| compound | system | functional | remark | result |
|---|---|---|---|---|
| a-In–Ga–Zn–O with cation ratio In:Ga:Zn = 2:1:3 | Zn atom (bonded to 4 O; 2.25 Å from the defect) at two interstitial H from a split H2 (charge 0; as one H on metal and a hydroxyl; the metals nearest to either H are Zn at 1.7 Å, Zn at 1.8 Å, Zn at 2.2 Å, In at 2.6 Å and In at 2.8 Å) | LAK on r2SCAN geometries | such values missed their lab check; a learned potential made the glass | ⁶⁷Zn NMR quadrupolar coupling parameter C_Q 14.7 MHz |
| amorphous Ga-Zn-O with Ga:Zn = 1:5 | Zn atom (bonded to 5 O; 3.92 Å from the defect) at an O vacancy (charge +2; the missing O was bonded to 4 Zn; nearest metals Zn at 2.1 Å, Zn at 2.4 Å, Zn at 2.6 Å, Zn at 3.0 Å and Ga at 3.2 Å) | LAK on r2SCAN geometries | such values missed their lab check; a learned potential made the glass; includes a lasting rearrangement of the glass | ⁶⁷Zn NMR quadrupolar coupling parameter C_Q -15.4 MHz |
| a-In–Ga–Zn–O with cation ratio In:Ga:Zn = 1:1:4 | Zn atom (bonded to 3 O and 1 H; to 4 O without the defect; 1.67 Å from the defect) at an O vacancy with one H 3.4 Å away (charge -1; as H on metal; the missing O was bonded to 1 Ga and 2 Zn; the metals nearest to the vacant site are Zn at 1.6 Å, Zn at 1.7 Å, Zn at 2.1 Å, Zn at 2.2 Å and Zn at 3.3 Å) | LAK on r2SCAN geometries | such values missed their lab check; a learned potential made the glass; it may ionize in a larger cell; metals trap two of the electrons, and in HSE06 such forms are almost never as stable as charge +1; includes a lasting rearrangement of the glass | ⁶⁷Zn NMR quadrupolar coupling parameter C_Q 42.7 MHz |
| amorphous In-Zn oxide (In:Zn = 1:2) | Zn atom (neighbours O at 1.92, 1.93 and 1.95 Å; H at 1.68 Å; nearest metal In at 2.99 Å; 1.68 Å from the defect) at an O vacancy holding two H (charge 0; as two H on metals; the missing O was bonded to 2 In and 1 Zn; nearest metals Zn at 1.8 Å, In at 1.9 Å, In at 2.4 Å, In at 3.1 Å and Zn at 3.6 Å) | HSE06 on r2SCAN geometries | such values missed their lab check; a learned potential made the glass | ⁶⁷Zn NMR quadrupolar coupling parameter C_Q 15.1 MHz; electric field gradient asymmetry parameter 0.76 |
| amorphous Ga-Zn-O with Ga:Zn = 1:1 | Zn atom (bonded to 4 O; 3.42 Å from the defect) at interstitial H (charge -1; as H on metal; nearest metals Zn at 1.6 Å, Zn at 1.8 Å, Ga at 2.9 Å, Zn at 3.2 Å and Zn at 3.3 Å) | r2SCAN | such values missed their lab check; a learned potential made the glass; usually not the lowest form at this charge; the sign means little, as η is near 1 | ⁶⁷Zn NMR quadrupolar coupling parameter C_Q 32.1 MHz; electric field gradient asymmetry parameter 0.90 |
| amorphous In-Zn oxide (In:Zn = 1:1) | Zn atom (neighbours O at 1.89, 1.93, 1.99 and 2.07 Å; nearest metal Zn at 2.82 Å; 2.58 Å from the defect) at interstitial H (charge +1; as a hydroxyl; nearest metals Zn at 2.3 Å, Zn at 2.3 Å, Zn at 2.6 Å, Zn at 2.9 Å and In at 3.0 Å) | r2SCAN | such values missed their lab check; a learned potential made the glass | ⁶⁷Zn NMR quadrupolar coupling parameter C_Q 22.7 MHz; electric field gradient asymmetry parameter 0.86 |
| amorphous In-Zn-O with In:Zn = 1:3 | Zn atom (bonded to 4 O; 3.90 Å from the defect) (the higher in coupling of 2 such) at an O vacancy with one H 3.5 Å away (charge -1; as H on metal; the missing O was bonded to 1 In and 3 Zn; the metals nearest to the vacant site are Zn at 1.5 Å, Zn at 2.0 Å, Zn at 2.1 Å, In at 2.1 Å and In at 3.5 Å) | r2SCAN | such values missed their lab check; a learned potential made the glass; it may ionize in a larger cell; metals trap two of the electrons, and in HSE06 such forms are almost never as stable as charge +1 | ⁶⁷Zn NMR quadrupolar coupling parameter C_Q 20.5 MHz; electric field gradient asymmetry parameter 0.41 |
| a-In–Ga–Zn–O with cation ratio In:Ga:Zn = 1:2:1 | Zn atom (neighbours O at 1.93, 1.93, 2.07, 2.09 and 2.26 Å; nearest metal Ga at 2.93 Å; 2.7 Å from the defect) at interstitial H (charge +1; as a hydroxyl; nearest metals In at 2.6 Å, Zn at 2.7 Å, In at 2.8 Å, Zn at 2.9 Å and In at 3.0 Å) | r2SCAN | such values missed their lab check; a learned potential made the glass | ⁶⁷Zn NMR quadrupolar coupling parameter C_Q -23.3 MHz; electric field gradient asymmetry parameter 0.81 |